First-principles data

At the HSE06 level, AsSe2(0 0 1) in C2/m, No. 12 (Se-terminated, with AsSe beneath, from the bulk band edges) shows a CBM depth below vacuum of 3.97 eV.

According to r²SCAN with HSE06 band edges, a silicon vacancy defect in Al2SiO5 in Pnnm, No. 58 (remark: further charges may be stable) has a number of unpaired electrons in the +2 charge state of 0.00, a number of unpaired electrons in the +1 charge state of 1, a number of unpaired electrons in the -1 charge state of 1, a number of unpaired electrons in the -2 charge state of 0.00, a number of unpaired electrons in the -3 charge state of 1 and a number of unpaired electrons in the -4 charge state of 0.00.

At the HSE06 level, La6MnSn2S14(10-10) in P3, No. 143 (S-terminated, with S, La, SnS, S, La and S beneath, from the bulk band edges) shows a CBM depth below vacuum of 3.33 eV.

According to r2SCAN, dilute-limit Si incorporation in Co4Pt5 in I4/mmm, No. 139 (remark: it replaces Pt; with a chemical potential of -0.18 eV for the replaced atom) has a solution energy relative to the elemental solute of -1.19 eV.

At the r²SCAN+rVV10 with HSE06 band edges level, sulfur-site oxygen in Pd3P2S8 in P-3m1, No. 164 (site 2d at 1/3 2/3 0.6, in the growth that favours it most) shows a formation energy with the Fermi level at midgap of 0.30 eV.

At the HSE06 level, ZnSc2O4 spinel(1 1 1) (terminated by half a plane of Sc, with Zn beneath, from the bulk band edges) shows a CBM depth below vacuum of 0.24 eV.

According to r2SCAN, SrPt2Ge2(0 0 1) in P4/nmm, No. 129 (terminated by half a plane of Sr, with Pt beneath and, on the other side, terminated by half a plane of Sr, with Ge beneath) has an avg. surface energy γ_s of 1.07 J/m2 and a half the trace of the mean surface stress tensor (tensile positive) of 0.0 N/m.

According to r²SCAN+rVV10 with HSE06 band edges, F on Se's site in Ag2HgSnSe4 in Pmn21 (site 4b at 0.26 0.16 0.37) has a donor level (+/0) above E_v of 0.43 eV and a donor level (+/0) below E_c of 0.01 eV.

At the r²SCAN with HSE06 band edges level, hafnium-site cobalt in perovskite SrHfS3 shows a triple donor level (3+/2+) above E_v of 0.45 eV, a triple donor level (3+/2+) below E_c of 1.87 eV, a transition level (2+/2-) above E_v of 0.96 eV, a transition level (2+/2-) below E_c of 1.36 eV, a triple acceptor level (2-/3-) above E_v of 2.20 eV and a triple acceptor level (2-/3-) below E_c of 0.12 eV.

At the r2SCAN level, the (110) surface of Mg2CrRh5B2 in P4/mbm (ending in half a plane of Cr over MgRh2) shows a mean of the two principal surface stresses (tension positive) of 2.2 N/m.

According to r²SCAN with HSE06 band edges, gallium-site magnesium in AgCd2GaS4 in I-42m, No. 121 (in the growth that favours it most) (remark: further charges may be stable) has an E_f(q = +1, E_F = E_VBM) of 1.66 eV, an E_f(q = 0, E_F = E_VBM) of 1.41 eV and an E_f(q = -1, E_F = E_VBM) of 1.61 eV.

At the HSE06 level, the (010) surface of MnGeO3 in C2/c (ending in 2 O over Mn, from the bulk band edges) shows an ionization potential of 6.31 eV.

At the r2SCAN level, monoclinic beta-MoO3(1 0 2) (O-terminated, with MoO beneath) shows an onset of empty surface states below the bulk CB edge of 0.13 eV and a mean of the two principal surface stresses (tension positive) of 0.1 N/m.

According to r²SCAN with HSE06 band edges, YBiO3 in Pnma, No. 62 has a p-type pinning level above the valence band edge of 0.46 eV.

According to r2SCAN, weberite-type La3TaO7(1 1 0) (terminated by half a plane of O, with O beneath and, on the other side, terminated by half a plane of O, with 3 O beneath) has an avg. surface energy γ_s of 0.92 J/m2, a position of filled surface states above the valence band edge of 0.28 eV and a half the trace of the mean surface stress tensor (tensile positive) of 1.5 N/m.

At the HSE06 level, diffusion of selenium-site sulfur via selenium vacancies in WSe2 in P63/mmc, No. 194 (bulk 2H, net charge 0) shows a migration energy in the (0 0 1) plane of 3.38 eV and a max. E_TS over solute jumps of 3.38 eV.